DFT results

At the VASP (PBE, half hole) level, the +1% strained F-Si-CH2-Si-Br dimer structure shows a Si 2p XPS shift of the right-hand atom of 0.88 eV.
At the VASP (PBE, initial state) level, HO–Si–CH2–Si–Cl dimers at −1% strain shows a Si 2p XPS shift of the right-hand atom of 0.88 eV.